{"compound": "Sn2SiS2Se4", "space_group": "P3m1", "system": "at 1 GPa", "method": "r²SCAN+D3(BJ)", "calculated band gap [eV]": 0.45}
{"compound": "Sc2InAlN4", "space_group": "P3m1", "method": "r2SCAN", "average electron effective mass [m0]": 0.27}
{"compound": "SrF2", "space_group": "Pnma", "method": "r²SCANh", "calculated lowest direct band-gap energy E_dir [eV]": 9.143}
{"compound": "tetragonal ZnAu4", "space_group": "No. 139", "method": "PBEsol", "density of states within about 0.2 eV of the Fermi energy [states/eV per atom]": 0.271, "polarization-averaged intraband plasma energy [eV]": 8.297, "ab-plane unscreened plasma frequency [eV]": 8.372, "ω_p ∥ c [eV]": 8.146, "product of resistivity and electron mean free path, averaged over directions [10⁻¹⁶ Ω m²]": 8.851, "basal-plane ρλ [10⁻¹⁶ Ω m²]": 8.475}
{"compound": "In4SbAs3", "space_group": "Pm-3m", "method": "r2SCAN", "calculated band gap [eV]": 0.00}
{"compound": "rhombohedral Al3GaBAs5", "space_group": "No. 160", "method": "GFN1-xTB (tight binding)", "cell volume per atom [A^3/atom]": 20.4}
{"compound": "orthorhombic Ag5Co", "space_group": "No. 65", "method": "PBEsol", "remark": "not the ground state", "cell volume per atom [A^3/atom]": 15.8}
{"compound": "YZr2Rh", "space_group": "P4mm", "method": "MACE-MPA-0 (machine-learned potential)", "cell volume per atom [A^3/atom]": 22.3}